CdPo (F-43m) by HSE06 → heat of formation -0.42 eV/atom
cubic HfNb3Co8Al4 (Pm-3m) by HSE06 (remark: doubtful: it includes the strain energy of another functional's geometry) → heat of formation -0.56 eV/atom
Mg2Sc6N (Fm-3m) by PET-MAD-S 1.6 (machine-learned potential) → heat of formation -0.52 eV/atom
trigonal Sr3Ta2TiO9 (P-3m1) by HSE06 → heat of formation -3.06 eV/atom
rhombohedral TiZrSnS6 (R-3), R-3 order with 100% unlike pairs by r²SCAN+rVV10 → heat of formation -1.28 eV/atom
orthorhombic CdZn3S2Se2 (Pmm2) by PBEsol → heat of formation -0.70 eV/atom
cubic Zr4Cu3Ni5Sn4 (P-43m) by LDA (remark: doubtful: it includes the strain energy of another functional's geometry) → heat of formation -0.42 eV/atom
orthorhombic OsRhPtNi (Pmmm) by r²SCAN → heat of formation 0.17 eV/atom